Compound; Case; Method; Remark; Result
amorphous indium gallium oxide with an atomic In:Ga ratio of 1:5; "Ga atom (bonded to 5 O; to 4 O without the defect; 2.50 Å from the defect) at an O vacancy (charge +2; the missing O was bonded to 3 Ga; nearest metals Ga at 1.7 Å, Ga at 2.1 Å, Ga at 2.2 Å, Ga at 2.5 Å and Ga at 3.3 Å)"; LAK on r2SCAN geometries; "such values missed their lab check; a learned potential made the glass"; gallium-71 quadrupolar coupling C_Q -10.4 MHz
Ga2O3 in the amorphous state; "Ga atom (bonded to 5 O; 2.43 Å from the defect) at interstitial H (charge -1; as a hydroxyl; nearest metals Ga at 2.4 Å, Ga at 2.5 Å, Ga at 2.7 Å, Ga at 2.9 Å and Ga at 3.2 Å)"; LAK on r2SCAN geometries; "such values missed their lab check; a learned potential made the glass; metals trap two of the electrons; includes a lasting rearrangement of the glass"; gallium-71 quadrupolar coupling C_Q 8.7 MHz
amorphous indium gallium oxide with an atomic In:Ga ratio of 1:1; Ga atom (bonded to 5 O at 1.86 to 2.05 Å), pristine structure from quench run 5; r2SCAN with semicore states; "such values missed their lab check; a learned potential made the glass"; gallium-71 quadrupolar coupling C_Q -15.2 MHz
amorphous In-Ga-Zn-O (In:Ga:Zn = 1:4:1); "Ga atom (neighbours O at 1.83, 1.85, 1.87 and 1.91 Å; nearest metal Ga at 3.19 Å; 2.42 Å from the defect) at interstitial H (charge +1; as a hydroxyl; nearest metals Ga at 2.3 Å, Zn at 2.3 Å, Ga at 2.4 Å, Ga at 2.5 Å and In at 2.8 Å)"; LAK on r2SCAN geometries; "such values missed their lab check; a learned potential made the glass"; "gallium-71 quadrupolar coupling C_Q 19.7 MHz; electric-field-gradient (EFG) asymmetry η 0.55"
amorphous Ga-Zn oxide (Ga:Zn = 2:1); "Ga atom (with a share of the trapped electrons; neighbours O at 1.89, 1.94 and 1.99 Å; nearest metal Ga at 2.44 Å; 3.18 Å from the defect) at interstitial H (charge -1; as a hydroxyl; nearest metals Ga at 2.4 Å, Zn at 2.5 Å, Zn at 2.7 Å, Ga at 3.2 Å and Ga at 3.2 Å)"; HSE06 on r2SCAN geometries; "such values missed their lab check; a learned potential made the glass; metals trap two of the electrons"; "gallium-71 quadrupolar coupling C_Q -27.8 MHz; electric-field-gradient (EFG) asymmetry η 0.83"
amorphous gallium zinc oxide with an atomic Ga:Zn ratio of 1:2; "Ga atom (bonded to 4 O; 3.74 Å from the defect) at an O vacancy (charge 0; the missing O was bonded to 1 Ga and 3 Zn; nearest metals Ga at 1.4 Å, Zn at 2.0 Å, Zn at 2.4 Å, Zn at 2.5 Å and Ga at 3.4 Å)"; DFT (r2SCAN); "such values missed their lab check; a learned potential made the glass; includes a lasting rearrangement of the glass"; "gallium-71 quadrupolar coupling C_Q 16.1 MHz; electric-field-gradient (EFG) asymmetry η 0.20"
amorphous gallium zinc oxide with an atomic Ga:Zn ratio of 1:1; "Ga atom (neighbours O at 1.80, 1.82, 1.85 and 1.98 Å; nearest metal Ga at 2.72 Å; 2.71 Å from the defect) at an O vacancy (charge +2; the missing O was bonded to 2 Ga and 1 Zn; nearest metals Ga at 2.7 Å, Ga at 3.2 Å, Ga at 3.3 Å, Zn at 3.4 Å and Ga at 3.5 Å)"; DFT (r2SCAN); "such values missed their lab check; a learned potential made the glass; includes a lasting rearrangement of the glass"; "gallium-71 quadrupolar coupling C_Q 31.1 MHz; electric-field-gradient (EFG) asymmetry η 0.63"
amorphous In-Ga-Zn-O (In:Ga:Zn = 2:3:1); "Ga atom (bonded to 5 O; 3.79 Å from the defect) at an O vacancy holding one H (charge -1; as H on metal; the missing O was bonded to 1 In, 2 Ga and 1 Zn; nearest metals In at 1.6 Å, Ga at 2.0 Å, Ga at 2.1 Å, Zn at 2.7 Å and Ga at 3.5 Å)"; HSE06 on r2SCAN geometries; "such values missed their lab check; a learned potential made the glass; it may ionize in a larger cell; metals trap two of the electrons, and in HSE06 such forms are almost never as stable as charge +1"; gallium-71 quadrupolar coupling C_Q 11.0 MHz